crystal, symmetry, system, measured, functional, remark, result
HfZrIr₂Co₂In₂, P-4m2, (001)-plane biaxial strain: -0.8%, -, HSE03, -, calculated energy gap 0.00 eV
Mg₂Ti₄CN, P-3m1, -2% [0001] uniaxial strain, -, r²SCAN, -, lattice parameter a 3.082 Å; lattice constant c 14.40 Å; mass per unit volume 3.730 g/cm³; mean NN distance 2.333 Å; min. N–1NN distance 2.084 Å; d_max from N to its first coordination shell 2.084 Å
Sc2CrAuC, Cmmm, spins up-up-down, -, mBEEF, doubtful: it includes the strain energy of another functional's geometry, energy relative to the ferromagnetically initialized state 17.77 meV per Cr atom
Ca2SnBiO6, R3, -, -, PBEsol, -, reflectance at 589 nm 20.94 %; optical constant n at 589 nm 2.374; extinction coefficient at 589 nm 0.792; optical constant n at 193 nm 2.469; extinction coefficient at 193 nm 1.015
WMoO₆, P3m1, -, -, r²SCAN, -, lattice parameter a 5.410 Å; lattice constant c 13.37 Å; mass per unit volume 5.522 g/cm³; mean NN distance 1.780 Å
ZnPb4S5, R-3m, -, -, MACE-MPA-0 (machine-learned potential), without LO-TO splitting, maximum zone-center phonon frequency (no LO-TO splitting) 257 cm^-1
LaMgGa, P6₃/mmc, -, -, r²SCAN, -, mass per unit volume 4.967 g/cm³; mean NN distance 2.971 Å; lattice parameter a 4.783 Å; lattice constant c 7.861 Å; mean Mg-site bond distance (CN = 3) 2.761 Å
SnHg2STe2, Imm2, -, -, PBEsol, -, V/N 26.0 Å3/atom
NbC, P-6m2, +0.8% [0001] uniaxial strain, "unstrained NbC (NaCl type, Fm-3m): band gap = 0 eV (a metal, no gap)", PBEsol+SOC, -, calculated energy gap 0.00 eV
Sc₄Ga₂O, I4/mmm, -, -, PBEsol, -, formation energy -1.28 eV per atom
Pb₂FeSbO₆, Fm-3m, -, -, LDA+U, not the ground state, net magnetic moment μ 0.50 μ_B/atom
A15 V₃Co, -, (110)-plane biaxial strain: -1%, -, MEAM (force field), -, V/N 12.8 Å3/atom